First-principles data

SnS2 (tin(IV) sulfide) (Fd-3m), (001)-oriented surface, t_film = 7.9 Å; PW91 (remark: doubtful: it includes the strain energy of another functional's geometry); surface energy γ 0.3 J/m2
MnCoNi2 (F-43m), (110)-oriented surface, t_film = 4.0 Å; MACE-MPA-0 (machine-learned potential); surface energy γ 1.6 J/m2
PdNiGeSi (Pmc21), (010)-oriented surface, t_film = 12.1 Å; PET-OMat-S (machine-learned potential); surface energy γ 1.3 J/m2
ordered Hg0.5Zn0.5S (P3m1), (11-20)-oriented surface, t_film = 8.0 Å; Stillinger-Weber (force field); surface energy γ 0.9 J/m2